{"compound": "uncovered (0001) face of ruthenium", "system": "surface Ru atom (bonded to 9 Ru, and to Sn of the adsorbate; level with the adsorbate-free surface's top heavy atom; one of 2 alike) beside reacted SnCl4 (split into Sn (on Ru) and 4 × Cl (on Ru)), surface concentration Γ = 0.99 nm⁻²", "method": "r2SCAN ΔSCF on r2SCAN+rVV10 geometries", "remark": "its lab check passed, but had no case like this; other products may be lower", "Ru 3d5/2 BE (vs. E_F, one-point calibration to experiment) [eV]": 279.46, "ruthenium 3d5/2 core-electron binding energy shift (ΔCEBE) from the same level in the substrate [eV]": -0.53, "initial-state Ru 3d5/2 chemical shift referenced to the substrate signal [eV]": -0.48, "final-state (screening) contribution to the Ru 3d5/2 binding energy shift from the substrate line [eV]": -0.05}